{"compound": "Ru(0001) with one hcp-bound O atom per four top-layer Ru atoms (2×2 periodicity)", "system": "C atom (bonded to 3 H and Si; C-Si 1.87 Å) of intact adsorbed SiMe3(NMe2), adsorption density 0.99 nm⁻²", "method": "RPBE ΔSCF on r2SCAN+rVV10 geometries", "remark": "its lab check passed, but had no case like this", "core-level C 1s binding energy (from the Fermi level, calibrated to one measured line) [eV]": 283.81}
{"compound": "the aqueous cleavage of the Si-N bond of Si(NH2)(OH)2-N(SiH3)2 (a cluster model of silicon nitride) by OH⁻", "system": "3 further explicit waters, etchant at 1 mol/L, associative path", "method": "ωB97M-V/SMD//B3LYP-D4", "remark": "this method missed its lab check; ωB97M-V's Si-N barriers are far below those from measured etch rates", "gas-phase electronic part of the Gibbs energy barrier at 25 °C [kJ/mol]": 88.3, "continuum solvation part of the Gibbs energy barrier at 25 °C [kJ/mol]": -41.2, "zero-point part of the Gibbs energy barrier at 25 °C [kJ/mol]": 1.0, "thermal enthalpy part of the Gibbs energy barrier at 25 °C [kJ/mol]": -1.4, "entropic (-TΔS) part of the Gibbs energy barrier at 25 °C [kJ/mol]": 3.1}
{"compound": "amorphous In-Ga-Zn oxide (In:Ga:Zn = 1:2:1)", "system": "O vacancy (charge +1; the missing O was bonded to 2 Ga and 1 Zn; nearest metals Ga at 1.9 Å, Zn at 1.9 Å, Ga at 1.9 Å, Ga at 3.1 Å and Ga at 3.3 Å)", "method": "HSE", "remark": "not checked against measurements; a learned potential made the glass; the structure isn't a minimum in HSE06", "energy relative to the mean of the two neighbouring charge states (positive if this form is never stable) [eV]": 1.55}
{"compound": "amorphous In-Ga-Zn-O (In:Ga:Zn = 3:1:1)", "system": "O atom (bonded to 1 In, 1 Ga and 1 Zn at 1.82 to 2.10 Å), defect-free quenched configuration #3", "method": "LAK on r2SCAN geometries", "remark": "such values missed their lab check; a learned potential made the glass; the sign means little, as η is near 1", "quadrupole coupling C_Q of ¹⁷O [MHz]": -3.56}
{"compound": "B-substituted wurtzite AlN (4.17% cation-site substitution)", "system": "(0001)-oriented film at +3% biaxial strain, single Al₄₆B₂N₄₈ special quasirandom structure", "method": "r2SCAN+rVV10", "mean Born effective charge of Al (perpendicular to c) [e]": 2.54, "mean Born effective charge of Al (along c) [e]": 2.74, "mean Born effective charge of B (perpendicular to c) [e]": 2.47, "mean Born effective charge of B (along c) [e]": 2.28, "mean Born effective charge of N (perpendicular to c) [e]": -2.54, "mean Born effective charge of N (along c) [e]": -2.72}
{"compound": "Ir(CH₂CHCH₂)(CO)₃* → Ir(CO)₃* + CH₂CHCH₂* on Al/Ir-terminated IrAl(110)", "method": "rev-vdW-DF2", "remark": "this method missed its lab check", "activation barrier from the adsorbed reactant [eV]": 0.47, "energy of the transition state relative to the gas-phase reactant [eV]": -3.14}
{"compound": "amorphous indium gallium oxide with an atomic In:Ga ratio of 1:5", "system": "Ga atom (neighbours O at 1.88, 1.90 and 1.92 Å; nearest metal Ga at 3.08 Å; 1.9 Å from the defect) with the most spin in its sphere at an O vacancy holding one H (charge 0; as H on metal; the missing O was bonded to 1 In and 3 Ga; nearest metals Ga at 1.9 Å, Ga at 2.1 Å, In at 2.3 Å, Ga at 2.3 Å and In at 3.5 Å)", "method": "HSE06 on r2SCAN geometries", "remark": "a learned potential made the glass; it may ionize in a larger cell; this form is never the stable one in HSE06", "net s spin on the atom (in its PAW sphere) [electrons]": 0.168, "net p spin on the atom (in its PAW sphere) [electrons]": 0.096, "net d spin on the atom (in its PAW sphere) [electrons]": 0.011}
{"compound": "vapor-phase conversion of Rh(CH₂CHCH₂)₃ to Rh(CH₃CH(CH₃)O)(CH₂CHCH₂)₂ by protonolysis with CH₃CH(CH₃)OH (byproduct CH₃CHCH₂)", "method": "r2SCAN-D4//ωB97X-D3(BJ)", "remark": "the same calculation in ωB97M-V missed its lab check on transition metals' reaction enthalpies", "reaction enthalpy at 298 K [kJ/mol]": 51.3}